Calculated properties

Within DFT-r2SCAN, cubic CaAg2 (Fd-3m) is found to have a states at the Fermi level per eV per atom of its element (Ca 3d) of 0.65 and a states at the Fermi level per eV per atom of its element (Ag 4d) of 0.065.

tetragonal LaV2Ge2 (I4/mmm) was studied in DFT-r2SCAN, where its states at the Fermi level per eV per atom of its element (La 5d) equals 0.76, its states at the Fermi level per eV per atom of its element (La 4f) equals 0.043, its states at the Fermi level per eV per atom of its element (V 3d) equals 0.95, its states at the Fermi level per eV per atom of its element (Ge 4s) equals 0.005 and its states at the Fermi level per eV per atom of its element (Ge 4p) equals 0.090.

orthorhombic Hf4Fe3Pd (Pmmm) was studied in DFT-r2SCAN, where its states at the Fermi level per eV per atom of its element (Hf 5d) equals 0.39, its states at the Fermi level per eV per atom of its element (Fe 3d) equals 0.55 and its states at the Fermi level per eV per atom of its element (Pd 4d) equals 0.18.

trigonal Ba3Mn2WO9 (P-3m1) was studied in r2SCAN+U, where its states at the Fermi level per eV per atom of its element (Ba 5d) equals 0.00, its states at the Fermi level per eV per atom of its element (Mn 3d) equals 0.092, its states at the Fermi level per eV per atom of its element (W 5d) equals 0.006 and its states at the Fermi level per eV per atom of its element (O 2p) equals 0.017.

orthorhombic VRhIrPt (Pmmm) was studied in DFT-r2SCAN, where its states at the Fermi level per eV per atom of its element (V 3d) equals 1.26, its states at the Fermi level per eV per atom of its element (Rh 4d) equals 0.63, its states at the Fermi level per eV per atom of its element (Ir 5d) equals 0.58 and its states at the Fermi level per eV per atom of its element (Pt 5d) equals 0.40.

Within DFT-r2SCAN, monoclinic Ho5S7 (C2/m) is found to have a states at the Fermi level per eV per atom of its element (Ho 5d) of 0.22 and a states at the Fermi level per eV per atom of its element (S 3p) of 0.020.

hexagonal Ba4Ir2CuZn (P-6m2) was studied in r2SCAN+rVV10, where its states at the Fermi level per eV per atom of its element (Ba 5d) equals 0.68, its states at the Fermi level per eV per atom of its element (Ir 5d) equals 0.52, its states at the Fermi level per eV per atom of its element (Cu 3d) equals 0.12 and its states at the Fermi level per eV per atom of its element (Zn 3d) equals 0.020.

Mg3Cu2 (R-3) was studied in DFT-r2SCAN, where its states at the Fermi level per eV per atom of its element (Cu 3d) equals 0.054.

trigonal Sb2Br9 (P-3m1) was studied in r2SCAN+rVV10, where its states at the Fermi level per eV per atom of its element (Sb 5s) equals 0.15, its states at the Fermi level per eV per atom of its element (Sb 5p) equals 0.074 and its states at the Fermi level per eV per atom of its element (Br 4p) equals 0.27.

Within DFT-r2SCAN, ScAu2Zn4 (P42/mnm) is found to have a states at the Fermi level per eV per atom of its element (Sc 3d) of 1.00, a states at the Fermi level per eV per atom of its element (Au 5d) of 0.046 and a states at the Fermi level per eV per atom of its element (Zn 3d) of 0.006.

Within DFT-r2SCAN, tetragonal NiPd4Zn3 (P4/mmm) is found to have a states at the Fermi level per eV per atom of its element (Ni 3d) of 1.61, a states at the Fermi level per eV per atom of its element (Pd 4d) of 0.25 and a states at the Fermi level per eV per atom of its element (Zn 3d) of 0.006.

Within DFT-r2SCAN, SrPF (Cmcm) is found to have a states at the Fermi level per eV per atom of its element (Sr 4d) of 0.067, a states at the Fermi level per eV per atom of its element (P 3p) of 0.28 and a states at the Fermi level per eV per atom of its element (F 2p) of 0.006.

Within DFT-r2SCAN, tetragonal CaYAuGa (P4mm) is found to have a states at the Fermi level per eV per atom of its element (Ca 3d) of 0.31, a states at the Fermi level per eV per atom of its element (Y 4d) of 0.61, a states at the Fermi level per eV per atom of its element (Au 5d) of 0.070, a states at the Fermi level per eV per atom of its element (Ga 4s) of 0.043 and a states at the Fermi level per eV per atom of its element (Ga 4p) of 0.53.

orthorhombic Rh2TaIn (Pmmm) was studied in DFT-r2SCAN, where its states at the Fermi level per eV per atom of its element (Rh 4d) equals 0.55, its states at the Fermi level per eV per atom of its element (Ta 5d) equals 0.93, its states at the Fermi level per eV per atom of its element (In 5s) equals 0.020 and its states at the Fermi level per eV per atom of its element (In 5p) equals 0.26.

Within DFT-r2SCAN, monoclinic La2Mo2Ge2C (C2/m) is found to have a states at the Fermi level per eV per atom of its element (La 5d) of 0.25, a states at the Fermi level per eV per atom of its element (La 4f) of 0.040, a states at the Fermi level per eV per atom of its element (Mo 4d) of 0.54, a states at the Fermi level per eV per atom of its element (Ge 4s) of 0.009, a states at the Fermi level per eV per atom of its element (Ge 4p) of 0.072 and a states at the Fermi level per eV per atom of its element (C 2p) of 0.043.

Within DFT-r2SCAN, tetragonal Nb4MoSi3 (I4/mcm) is found to have a states at the Fermi level per eV per atom of its element (Nb 4d) of 0.80, a states at the Fermi level per eV per atom of its element (Mo 4d) of 0.89 and a states at the Fermi level per eV per atom of its element (Si 3p) of 0.15.